Simulation summary

cubic Sn₇C (P-43m) by vdW-DF-cx -> calculated band gap 0.00 eV
Ir7Co (Fm-3m), Rh substituting for Co, 1 in 4 by DFT-HSE06 -> D(E) averaged from about 0.4 eV below to about 0.4 eV above E_F 0.614 states/eV per atom, spin polarization around the Fermi energy -1.62 %, maximum site-projected spin moment 2.442 μ_B
monoclinic FeNiSe₄ (001) (P2₁/c), t_film = 11.5 Å by DFT-HSE06 (remark: doubtful: it includes the strain energy of another functional's geometry) -> surface energy σ 0.46 J m-2
L12 Pt₃Sn (111) (Pm-3m), t_film = 4.6 Å by DFT-HSE06 -> calculated band gap 0.00 eV
wurtzite magnesium telluride (P6₃mc), Co_Mg defect, sublattice concentration 1/24 by mTASK -> net spin magnetic moment per cell 2.991 μ_B, maximum site-projected spin moment 2.626 μ_B
rhombohedral PdNiCu₂ (11-20) (R-3m), t_film = 3.9 Å by AM05 -> magnetization M 0.14 μB per atom
A15 niobium-three-tin (Pm-3n), Pd_Sn defect, sublattice concentration 1/8 by DFT-PBEsol -> substitution energy E_sub 0.47 eV
orthorhombic Ca₂IrO₄ (Cmmm), neutral Ir_Ca defect, 28-atom cell, μ_i = μ_i(pure element) by SevenNet-0 (machine-learned potential) -> E_f 6.31 eV